Calculated properties

Formula  System  Theory  Remark  Result
free-standing (-111) slab of monoclinic (P21/c) HfO₂ with 6 cation layers  2 substitutional Al (surface-layer Hf site) and 1 V_O per 44 Å² supercell, clean slab  LDA on r2SCAN+rVV10 geometries  not checked against measurements  solution energy relative to corundum and monoclinic HfO₂ 0.958 eV per Al; ΔE_vac(doped) − ΔE_vac(undoped) with ΔE_vac taken as dopant-side face minus far face 0.15 eV
Pca2_1 ZrO₂ (100) slab in vacuum (6 cation layers)  polar axis c, 1×2 cell, bare, doped with 2 Al for Zr and 1 O vacancy per 51 Å² cell, dopants in the middle layers  r2SCAN+rVV10  not checked against measurements; includes the doped film's leaving its phase  solution energy relative to corundum and monoclinic ZrO₂ 0.785 eV per Al; absolute change on doping in the vacuum-level difference between the two faces 0.24 eV